Simulation summary

PBEsol run on ordered SnMo0.5W0.5O5 [Pm] (remark: doubtful: the cell and its end members may not have kept one structure) finished: enthalpy of mixing ΔH_mix from the Pmc21 end members SnWO5 and SnMoO5 = 0.458 meV per atom